At the r2SCAN level, MoNiGa in I4mm, No. 107 shows a lowest zone-centre optic mode frequency (negative when imaginary) of 155.8 cm-1.